diamond-cubic Ge [Fd-3m, No. 227], Bi–vacancy pair, at the measured lattice, charge 0, spin 1/2, about Cs symmetry, nucleus: Ge with 3 Ge at 2.46 to 2.49 Å, 3.59 Å from the atom with the most spin by HSE06 (remark: probably depends on the cell's size; sensitive to the k-mesh; rough, as it's sensitive to the k-mesh; the isotropic part lacks core polarization) -> isotropic ⁷³Ge hyperfine constant 10.3 MHz, ⁷³Ge dipolar hyperfine constant T (A∥ = a_iso + 2T) 2.08 MHz
adsorbate-free Mo(110), C atom (bonded to O and Co) of intact adsorbed Co(CO)3(NO), coverage 0.89 per nm² by r²SCAN ΔSCF on r²SCAN+rVV10 geometries (remark: not checked against measurements) -> C 1s CLS with the bare substrate's work function added, vs. gaseous Co(CO)3(NO) (C site bonded to O and Co) -3.36 eV, initial-state part of the C 1s shift (relative to C bonded to O and Co in gaseous Co(CO)3(NO), after adding the adsorbate-free surface's work function) -0.67 eV, final-state (screening) part of the C 1s shift (relative to C bonded to O and Co in gaseous Co(CO)3(NO), after adding the adsorbate-free surface's work function) -2.69 eV
Ga-Zn-O in the amorphous phase (Ga:Zn at. ratio 5:1), Ga atom (bonded to 4 O; 3.34 Å from the defect) at an O vacancy holding two H (charge 0; as two H on metals; the missing O was bonded to 2 Ga and 1 Zn; nearest metals Ga at 1.7 Å, Ga at 1.9 Å, Zn at 2.0 Å, Ga at 3.0 Å and Ga at 3.2 Å) by r²SCAN (remark: such values missed their lab check; a learned potential made the glass) -> ⁷¹Ga quadrupole coupling constant (C_Q) 22.8 MHz, EFG tensor asymmetry 0.56
bare InP(110) surface, etch step CCl4(g) → CCl3 (near the surface, with no covalent bond to it) + Cl (on 1 In) (CCl4 breaking its C-Cl bond), 1.47 nm² cell by r²SCAN+rVV10 (remark: not checked against measurements) -> activation energy Ea, referenced to the adsorbed state 0.53 eV, transition state energy with respect to the separated reactants 0.05 eV, barrier height for the reverse reaction 0.12 eV, overall barrier height, max(Ej − Ei) for state j after state i 0.53 eV
β-Si3N4(0001) with 6.0 NH2 and 6.0 NH per nm², band of the symmetric Ru-C stretch of CH bonded to two C and Ru (mixed with the skeletal bend at Ru bonded to five C and N; one mode per cell) at the reacting site after the step N-H* + Ru(EtCp)(dmpd) → N-Ru(EtCp)* + Hdmpd (dmpd = 2,4-dimethylpentadienyl), 1.5 nm² cell by PBEsol (remark: such values missed their lab check in r2SCAN+rVV10; the product may have lower forms; less sure, as it couples to atoms that were held) -> harmonic frequency ω 416 cm⁻¹
HI on Rh(111) with 2.5 Me-amd nm⁻² preadsorbed, 1.57 nm² cell, Me-amd: N,N'-dimethylacetamidinate by rev-vdW-DF2 (remark: this method missed its lab check on clean surfaces; an adsorbed state may be short-lived; the clean surface's cell may differ in width) -> E_ads − E_ads(clean surface), positive if weaker 0.00 eV
monoclinic HfO2 [P21/c], Mg on Hf's site next to Y on Hf's site, charge 0, spin 1/2, about C1 symmetry, nucleus: O with 1 O at 1.32 Å, 1 Hf at 2.29 Å and 1 Mg at 2.30 Å, with the most spin by HSE06 (remark: the sign means little, as η is near 1) -> ¹⁷O quadrupolar coupling constant CQ 15.1 MHz, asymmetry parameter of the electric-field-gradient (EFG) tensor 0.98
α-cristobalite SiO2(101) with 4.9 single silanols per nm², band of the bend of OH bonded to Si (mixed with the Si-O stretch of OH bonded to Si; the lower in wavenumber of 2 such; 3 modes per cell) at the reacting site after the step Hf-O-H* + TiCl4 → Hf-O-TiCl3* + HCl (earlier: HfCl4 binds at O-H and loses Cl as HCl, then H2O replaces the grafted group's Cl with OH, releasing HCl (three times)), 1.6 nm² cell by r²SCAN+rVV10 (remark: such values missed their lab check in r2SCAN+rVV10; the product may have lower forms) -> harmonic vibrational frequency of the band's lowest mode 862 cm⁻¹, harmonic wave number of the uppermost mode in the band 905 cm⁻¹, harmonic frequency ω seen with the IR field perpendicular to the surface plane 877 cm⁻¹, harmonic frequency for in-plane polarization 892 cm⁻¹
adsorbate-free Ta(110), C atom (in C2H5; bonded to 3 H and C, and to Ta of the surface) of reacted GaEt3 (split into C2H5Ga (on Ta), C2H5 (on Ta), C2H4 (on Ta) and H (on Ta)), coverage 0.81 per nm² by r²SCAN ΔSCF on r²SCAN+rVV10 geometries (remark: not checked against measurements; other products may be lower) -> ΔBE (C 1s, adsorbate-free surface WF added) vs. C bonded to 3 H and C in TEGa gas -0.21 eV, initial-state part of the C 1s shift (relative to C bonded to 3 H and C in gaseous GaEt3, after adding the adsorbate-free surface's work function) 2.64 eV, final-state (screening) part of the C 1s shift (relative to C bonded to 3 H and C in gaseous GaEt3, after adding the adsorbate-free surface's work function) -2.85 eV
GeSe2 (amorphous), one NH3 molecule, at one cell's bottleneck, in a ring of 10 Ge and 10 Se atoms, centred 2.37 Å from the nearest atom of the undisturbed glass, closest contact N to Se 2.65 Å, at the transition state by r²SCAN+rVV10 (remark: a learned potential made the glass; the top is approximate, as no saddle converged) -> maximum guest harmonic frequency in the frozen-host approximation 3560 cm⁻¹, 2nd largest harmonic wavenumber of the guest species with the host immobilized 3540 cm⁻¹, rigid-host harmonic frequency ω of guest mode 3 (in descending order of frequency) 3420 cm⁻¹, 4th highest harmonic eigenfrequency of the guest with the glass immobilised 1630 cm⁻¹, 5th highest harmonic eigenfrequency of the guest with the glass immobilised 1610 cm⁻¹, 6th highest harmonic eigenfrequency of the guest with the glass immobilised 1050 cm⁻¹
gaseous Mo(SiH3O)2(acac)2, acac: acetylacetonate by ωB97M-V//ωB97X-D3(BJ) (remark: the singlet is spin-contaminated, so the true gap may be twice this) -> singlet–triplet gap (ES − ET) 34.8 kJ mol⁻¹
AlN(10-10), with one NH2 on each top Al and one H on each top N, C atom (in C2H3O2, which has no bond to the surface; bonded to 2 O and C) of reacted acetic acid (split into C2H3O2 (with no bond to the surface) and H (on N)), coverage 1.08 per nm² by PBEsol ΔSCF on r²SCAN+rVV10 geometries (remark: its lab check passed, but had no case like this; other products may be lower) -> C 1s binding energy (referenced to the vacuum level of the adsorbate-free surface, calibrated to one measured line) 291.94 eV
Si0.5Ge0.5(100), with OH on each dimer's Si and H on its Ge, on alternate sides of the row, band of the bend of OH bonded to Si (mixed with the Si-O stretch of OH bonded to Si; motion of the slab's own bonds; one mode per cell) at the reacting site before the step O-H* + SiMe3(NMe2) → O-SiMe3* + HNMe2, 1.2 nm² cell by rev-vdW-DF2 (remark: not checked against measurements; one random arrangement of the alloy) -> infrared intensity per cell for polarization perpendicular to the surface 11 km/mol
hydroxylated bixbyite-type In2O3(111) (3.4 bridging OH nm⁻²), band of the Hf-O stretch of O bonded to Hf and three In (mixed with the symmetric In-O stretch of O bonded to Hf and three In; one mode per cell) at the reacting site after the step O-H* + HfCl4 → O-HfCl3* + HCl, 1.8 nm² cell by r²SCAN+rVV10 (remark: not checked against measurements; the product may have lower forms) -> infrared intensity per cell for polarization perpendicular to the surface 110 km/mol
m-ZrO2(-111) fluorinated to 18.0 F per nm², reaction Zr(HCOO)3* + F* → Zr vacancy + ZrF(HCOO)3(g) at a top Zr atom (originally bonded to 6 F; already out on the surface, 6.4 Å from its lattice site), in a rebuilt form of the surface, 1.33 nm² cell by RPBE//r²SCAN+rVV10 (remark: not checked against measurements; includes a rearrangement of the surface; the surface has many rebuilt forms, and lower ones may exist; the surface is metastable, as it has a lower form) -> desorption energy (E_des) of the etch product 0.00 eV
decomposition of SiI3N(CH3)2* into SiI2N(CH3)2* and I* over the Mo/Si-terminated (110) facet of MoSi2 in its tetragonal phase by harmonic transition-state theory on RPBE//rev-vdW-DF2 (remark: only an estimate, as no saddle converged; further bonds break past the saddle) -> log10 of the forward rate constant in s⁻¹ at 200 °C 10.5, log10 of the forward rate constant in s⁻¹ at 300 °C 10.8, log10 of the forward rate constant in s⁻¹ at 400 °C 11.0, log10 of the reactive sticking coefficient at 300 °C 0.0